DFT results

At the DD-r2SCAN level, N on O's site in rutile SnO2 (space group P42/mnm) (in its lowest form at each charge) (remark: not checked against measurements) shows an acceptor ionization energy (0/-1) of 3.23 eV, a pressure coefficient of the (0/-1) charge transition level with respect to the valence band edge of 3 meV/GPa and a pressure coefficient of the (0/-1) transition level relative to the conduction band, as depth below the CBM of 51 meV/GPa. At the hybrid DFT (HSE06) level, the oxygen-oxygen pair (O_N–O_N) in wurtzite AlN (space group No. 186) (in its lowest form at each charge) (remark: the pair may not be bound; not checked against measurements) shows an E(+2/0) - E_VBM of 4.27 eV, a pressure coefficient of the (+2/0) charge transition level with respect to the valence band edge of 19 meV/GPa and a pressure coefficient of the (+2/0) transition level relative to the conduction band, as depth below the CBM of 24 meV/GPa. At the hybrid DFT (HSE06) level, a sulfur divacancy (Vac_S–Vac_S) in sphalerite (ZnS) (in its lowest form at each charge) (remark: not checked against measurements) shows an E(+2/0) - E_VBM of 1.83 eV, a pressure coefficient of the (+2/0) charge transition level with respect to the valence band edge of -108 meV/GPa and a pressure coefficient of the (+2/0) transition level relative to the conduction band, as depth below the CBM of 171 meV/GPa. At the rev-vdW-DF2 level, C substituting for Se in free-standing monolayer 1T-HfSe2 (remark: depends on the cell's size; one charge is never the lowest in HSE06 (negative U); such values missed their lab check) shows an acceptor ionization energy (0/-1) of 0.19 eV, an E_CBM - E(0/-1) of 0.38 eV and a (0/-1) transition level referenced to vacuum of -5.50 eV. According to rev-vdW-DF2, Cl adatom on free-standing monolayer GaSe (remark: such values missed their lab check) has an E(+1/0) - E_VBM of 1.01 eV, a donor ionization energy (+1/0) of 0.86 eV, a (+1/0) transition level referenced to vacuum of -5.01 eV, an acceptor ionization energy (0/-1) of 1.04 eV, an E_CBM - E(0/-1) of 0.82 eV and a (0/-1) transition level referenced to vacuum of -4.98 eV. According to DD-RSH-CAM, substitutional tellurium (Te_Si) in diamond cubic Si (remark: a less sure level) has an E(+2/+1) - E_VBM of 0.62 eV and an E_CBM - E(+2/+1) of 0.47 eV. Experimentally, Si (Fd-3m) has a defect level above the valence band of 0.73 eV (for Te, double donor, Te+/Te2+ (A-center), optical threshold, approximate, photo-ESR) and a defect level below the conduction band of 0.2 eV (for Te, double donor, Te0 (neutral), substitutional). At the hybrid DFT (HSE06) level, the carbon-titanium pair (C_O–Ti_Ga) in beta-Ga2O3 (in its lowest form at each charge) (remark: the pair may not be bound; its two charges lie on unlike sites or axes; not checked against measurements) shows an E(+3/+1) - E_VBM of 1.99 eV, a pressure coefficient of the (+3/+1) charge transition level with respect to the valence band edge of -9 meV/GPa and a pressure coefficient of the (+3/+1) transition level relative to the conduction band, as depth below the CBM of 55 meV/GPa. According to r2SCAN+rVV10 with spin–orbit coupling, C on S's site in free-standing monolayer SnS (puckered) (remark: an unsure charge correction; such values missed their lab check) has an E(+2/+1) - E_VBM of -0.11 eV, an E_CBM - E(+2/+1) of 1.89 eV, a (+2/+1) transition level referenced to vacuum of -5.07 eV, an E(-1/-2) - E_VBM of 1.31 eV, an E_CBM - E(-1/-2) of 0.48 eV and a (-1/-2) transition level referenced to vacuum of -3.65 eV. At the HSEsol level, the magnesium-vacancy pair (Mg_In–Vac_O) in bixbyite In2O3 (space group No. 206) (in its lowest form at each charge) (remark: its two charges lie on unlike sites or axes; not checked against measurements) shows an E(+2/+1) - E_VBM of 0.12 eV, a pressure coefficient of the (+2/+1) charge transition level with respect to the valence band edge of -3 meV/GPa and a pressure coefficient of the (+2/+1) transition level relative to the conduction band, as depth below the CBM of 37 meV/GPa. At the r2SCAN+rVV10 level, Mn on S's site in free-standing monolayer 2H-WS2 (remark: such values missed their lab check) shows an E(+1/0) - E_VBM of 0.04 eV, a donor ionization energy (+1/0) of 1.93 eV, a (+1/0) transition level referenced to vacuum of -5.91 eV, an acceptor ionization energy (0/-1) of 2.02 eV, an E_CBM - E(0/-1) of -0.05 eV and a (0/-1) transition level referenced to vacuum of -3.93 eV. At the DD-RSH-CAM level, carbon at an interstitial site (C_i) in A-La2O3 (remark: r2SCAN misplaces the host's 4f levels; a lower state may be missing; the host's gap may be too wide; this method missed its lab check) shows an E(+4/+2) - E_VBM of 3.77 eV, an E_CBM - E(+4/+2) of 2.52 eV, an E(+2/0) - E_VBM of 3.77 eV and an E_CBM - E(+2/0) of 2.52 eV. At the hybrid DFT (HSE06) level, N on O's site in amorphous In-Ga-Zn oxide (In:Ga:Zn = 2:3:1) (at an O site originally bonded to Ga at 1.91 Å, Zn at 1.95 Å, Zn at 1.98 Å, In at 2.20 Å) (remark: a learned potential made the glass; not checked against measurements, and a related check on crystals missed; one site in one model; includes a lasting rearrangement of the glass) shows an E(+1/-1) - E_VBM of 1.64 eV. According to hybrid DFT (HSE06), a ruthenium atom occupying an aluminum lattice site (Ru_Al) in alpha-Al2O3 (space group No. 167) (remark: less sure for a partly filled d or f shell; the host's gap may be too narrow) has an E(+2/+1) - E_VBM of 1.39 eV, an E_CBM - E(+2/+1) of 6.72 eV, an E(+1/0) - E_VBM of 2.68 eV, a donor ionization energy (+1/0) of 5.43 eV, an acceptor ionization energy (0/-1) of 4.36 eV and an E_CBM - E(0/-1) of 3.75 eV. At the r2SCAN+rVV10 with HSE06 band edges level, arsenic at an interstitial site (As_i) in h-BN (remark: a lower state may be missing; a charge may not be stable; an unsure finite-size correction; the host's gap may be too narrow) shows an E(+3/+2) - E_VBM of 0.13 eV and an E_CBM - E(+3/+2) of 5.39 eV. At the DD-r2SCAN level, a carbon divacancy (Vac_C–Vac_C) in 4H-SiC (on the quasi-cubic site of C and the quasi-cubic site of C, net spin 1 μB at charge -1 and 0 μB at charge -2) shows an E(-1/-2) - E_VBM of 3.01 eV and an E_CBM - E(-1/-2) of 0.49 eV. According to dielectric-dependent range-separated hybrid r2SCAN, Re on Zr's site in free-standing monolayer 1T-ZrSe2 (remark: such values missed their lab check) has an acceptor ionization energy (0/-1) of 1.40 eV, an E_CBM - E(0/-1) of 0.42 eV, a (0/-1) transition level referenced to vacuum of -5.10 eV, an E(-1/-2) - E_VBM of 1.68 eV, an E_CBM - E(-1/-2) of 0.14 eV and a (-1/-2) transition level referenced to vacuum of -4.81 eV.